First-principles data

formula; space group; case; theory; remark; ε∞; expt.
KTA (KTiO(AsO₄)); -; -; B3LYP; -; 3.21; -
rutile TiO2; P42/mnm; -; revPBE+D3; -; 7.79; electronic permittivity = 7.37 (rutile, weighted mean over directions)
La2MgTiO6; P21/c; -; PBEsol; -; 5.26; -
YAG (Y₃Al₅O₁₂); Ia3̄d; r2SCAN-optimized structure; HSE06; on the structure from r²SCAN; 3.30; electronic permittivity = 3.5 (garnet)
triclinic BaZnP₂O₇; P1̄; -; PBE; -; 2.94; -
BaNiF4; Cmc21; -; LDA; -; 4.05; -
scheelite-type LiGdF₄; -; -; RPBE; -; 2.36; -
GdScO3; Pnma; on the r2SCAN structure; r2SCAN with independent particles and HSE06's gap; -; 4.08; -
calcite CaCO₃; R3̄c; -; PBE+D3; -; 2.75; electronic permittivity = 2.182 (calcite, along c, extrapolated from visible refractive index, refractive index dispersion)
c-BAs; -; -; r2SCAN0; -; 8.62; -
Sr(N3)2; Fddd; -; r2SCAN+D3; -; 2.87; -
tetragonal KN₃; -; r2SCAN-optimized structure; r2SCAN with independent particles and HSE06's gap; -; 3.01; electronic permittivity = 2.3
corundum-type Mg₄Ta₂O₉; -; -; r2SCAN; -; 3.59; -
kyawthuite (BiSbO₄); -; -; LDA; -; 5.57; -
wurtzite ZnO; -; r2SCAN-optimized structure; HSE06; on the structure from r²SCAN; 3.73; electronic permittivity = 3.7
hexagonal CaTa₄O₁₁; P6₃22; -; r2SCANh; -; 4.47; -